Compound & System & Functional & Remark & ⁷¹Ga quadrupolar coupling constant C_Q [MHz] \\
\hline
a-InGaZnO (In:Ga:Zn = 3:1:1) & Ga atom (bonded to 5 O; to 4 O without the defect; 2.74 Å from the defect) at interstitial H (charge -1; as a hydroxyl; nearest metals Ga at 2.5 Å, In at 2.7 Å, Ga at 2.7 Å, In at 2.9 Å and Ga at 3.1 Å) & HSE06 on r²SCAN geometries & such values missed their lab check; a learned potential made the glass; it may ionize in a larger cell; metals trap two of the electrons, and in HSE06 such forms are almost never as stable as charge +1; includes a lasting rearrangement of the glass & 19.9 \\